Computed values

| Compound | Symmetry | Method | Result |
|---|---|---|---|
| chromium(III) tantalate (CrTaO4) | No. 12 | r²SCAN+U | average Bader volume of Cr 7.8 Å³; average Bader volume of Ta 9.6 Å³; average Bader volume of O 14.0 Å³ |
| Y5Ru2In | No. 140 | r²SCAN | principal component of the electric field gradient at the ruthenium site -6.22 ×10²¹ V/m²; η of the EFG at Ru 0.13; size of the Ru NMR quadrupolar coupling CQ 69.2 MHz; highest pure quadrupole resonance frequency of ruthenium 20.7 MHz; principal component of the electric field gradient at the indium site -0.83 ×10²¹ V/m²; η of the EFG at In 0.00 |